First-principles data

| Formula | Case | Functional | Shortest bond from adsorbate C to surface Ti [Å] |
|---|---|---|---|
| Cr(CO)6 on unpassivated TiN(100) | molecular adsorption, coverage 0.86 nm⁻² | vdW-DF2 | 2.20 |